Simulation summary

When a Cd<sub>Ga</sub> center in GaNi<sub>2</sub>La<sub>2</sub> (C2/c) (1 in 6) is calculated with HISS, the N(E) within ~0.4 eV of E<sub>F</sub> is 0.505 states/eV per atom.